Computed values

At the DFT (r2SCAN) level, YMg2Ga4 in C2/c, #15 shows a plasma frequency of 3.92 eV, a rms Fermi velocity of 5.39 ×10⁵ m/s, a resistivity times mean free path of 19.4 ×10⁻¹⁶ Ω m², a lowest plasma frequency of 2.73 eV, a highest plasma frequency of 4.97 eV and a resistivity times mean free path along best axis of 13.1 ×10⁻¹⁶ Ω m².

According to DFT (r2SCAN), Ni2IrPt2 in R-3m, #166 has an elastic constant (C11) of 447 GPa, an elastic constant (C12) of 198 GPa, an elastic constant (C13) of 169 GPa, an elastic constant (C33) of 380 GPa, an elastic constant (C44) of 62.0 GPa and an elastic constant (C14) of 4.9 GPa.

According to DFT (r2SCAN), BiSnF5 in C2/c, #15 has a volume of 20.0 Å³/atom.

At the DFT (r2SCAN) level, Na2PaNpN4 in P2/m, #10 shows a volume of 15.2 Å³/atom.

According to DFT (r2SCAN), Ta2Si in Pnma has a mean Bader charge (Ta) of 0.70 e and a mean Bader charge (Si) of -1.41 e.

According to DFT (r2SCAN), CaAgW2O8 in P-1, #2 has a bulk modulus of 81 GPa.

According to DFT (r2SCAN), Hf2PdGa in Amm2, #38 has a shear modulus of 57.3 GPa, a Young's modulus of 152 GPa, a Poisson ratio of 0.33, a density of 12 g/cm³, a hydrostatic bulk modulus of 143 GPa and a universal anisotropy index of 1.0.

At the DFT (r2SCAN) level, La14ScSn in P4/mmm shows a volume of 34.9 Å³/atom.

According to DFT (r2SCAN), BaAg2IrF8 in P2/m, #10 has a density of 6.16 g/cm³.

At the r²SCAN+rVV10 level, Rb2Sc2HfS6 in C2/m, #12 shows a distance to the next valence band of 0.00 eV.

According to DFT (r2SCAN), TaMoB2 in Amm2, #38 has a bulk modulus of 312 GPa.

According to DFT (r2SCAN), Ba5B4TeO14 in P4/mnc, #128 has a distance to the next valence band of 0.00 eV.

At the DFT (r2SCAN) level, TaPd5Pt6 in Immm, #71 shows a states at the Fermi level per eV per atom of its element (Ta 5d) of 0.38, a states at the Fermi level per eV per atom of its element (Pd 4d) of 1.00 and a states at the Fermi level per eV per atom of its element (Pt 5d) of 1.02.

At the DFT (r2SCAN) level, YAuSi in Immm, #71 shows a states at the Fermi level of 0.37 per eV per atom.

At the DFT (r2SCAN) level, Nb2Zn2Al in Cmmm, #65 shows a colour CIELAB (L*) of 78, a colour CIELAB (a*) of 0.00, a colour CIELAB (b*) of 1 and a colour CIELAB (C*) of 1.

According to r²SCAN+U, CeB2O4Br in P-1, #2 has a mean Bader basin volume (Ce) of 18.1 Å³, a mean Bader basin volume (B) of 1.5 Å³, a mean Bader basin volume (O) of 14.1 Å³ and a mean Bader basin volume (Br) of 33.8 Å³.

At the r²SCAN shifted to the HSE06 gap level, Ba2Ag8S7 in Pmn21 shows a computed onset above band gap of 0.18 eV, an onset of direct absorption at 10 per μm of 2.64 eV, a direct absorption at 589 nm of 0.60 per μm and an efficiency of an ideal solar cell 0.5 μm thick by direct absorption of 17.9 %.

At the r²SCAN+U level, Bi12FeO20 in I222, #23 shows a nearest neighbours (Fe–O) of 1.80 Å and a nearest neighbours (Bi–O) of 2.07 Å.

According to DFT (r2SCAN), Mn2Pu3N6 in I4/mmm, #139 has a states at Fermi level with spin-orbit coupling of 0.67 per eV per atom.

According to hybrid DFT (HSE06), C15H15N5O4 in P-1, #2 has a computed least direct gap of 2.12 eV and a computed band gap with spin-orbit coupling of 2.08 eV.

At the DFT (r2SCAN) level, Mg2FeIr5B2 in P4/mbm, #127 shows a largest spin moment within a sphere of 3.26 μB and a best other order less best altermagnet of -19 meV per magnetic atom.

According to DFT (r2SCAN), CuAg5 in C2/m, #12 has a colour CIELAB (L*) of 95, a colour CIELAB (a*) of 1, a colour CIELAB (b*) of 14 and a colour CIELAB (C*) of 14.

At the r²SCAN+SOC level, BiGaO3 in R-3 shows a valence spin splitting of 0.00 meV, a valence spin splitting coefficient α of 0.00 eV Å, a conduction spin splitting of 0.00 meV and a conduction spin splitting coefficient α of 0.00 eV Å.

At the DFT (r2SCAN) level, Y3Cu9Al2 in Immm shows a nearest neighbours (Cu–Cu) of 2.44 Å, a nearest neighbours (Cu–Al) of 2.51 Å and a nearest neighbours (Y–Cu) of 2.89 Å.